Simulation summary

Formula	Space group	System	Functional	Remark	Maximum zone-center phonon frequency (no LO-TO splitting) [1/cm]
NiCd intermetallic	Pnma	-	SevenNet-0 (machine-learned potential)	without LO-TO splitting	210
InAl₃P₃As	P3m1	on the lattice of GaAl3P3As	r²SCAN+D3(BJ)	without LO-TO splitting	496
InAlWO6	P-31c	-	r2SCAN meta-GGA	without LO-TO splitting	828
antiperovskite Sr3PbO	Pm-3m	-	PBEsol+D3(BJ)	without LO-TO splitting	267
RuAu₃ intermetallic	Cmmm	-	DFT (PBEsol)	without LO-TO splitting	177
zinc tin chloride ZnSnCl₆	R3̄	on the lattice of CdSnCl6	HSE06 hybrid DFT	without LO-TO splitting	304
CaBaSe2	R-3m	-	r2SCAN meta-GGA	without LO-TO splitting	207
Cu2InBS4	I-4	-	DFT (PBEsol)	without LO-TO splitting	596
silver arsenide Ag₃As₁₁	Cm	+1% biaxial strain in the (001) plane	r2SCAN meta-GGA	without LO-TO splitting	269
hafnium zirconium titanium nitride Hf₂ZrTiN₄	P3m1	-	DFT (PBEsol)	without LO-TO splitting	669
Ta₃Cr₂ intermetallic	I4/mmm	-	HSE06 hybrid DFT	without LO-TO splitting	290
zirconium vanadium boride Zr₂VB₄	Immm	-1.2% biaxial strain in the (001) plane	PET-OMAD-S (machine-learned potential)	without LO-TO splitting	899
MgTiCu₂ intermetallic	Fm3̄m	-	DFT (PBEsol)	without LO-TO splitting	306
strontium beryllium arsenide Sr₂BeAs₂	Cmc2₁	on the lattice of Sr2BeP2	r2SCAN meta-GGA	without LO-TO splitting	550
Li3TaO4	C2/m	-1% biaxial strain in the (001) plane	DFT (PBEsol)	without LO-TO splitting	745
Ti₂N₂O	I4/mmm	on the lattice of Zr2N2O	DFT (PBEsol)	without LO-TO splitting	471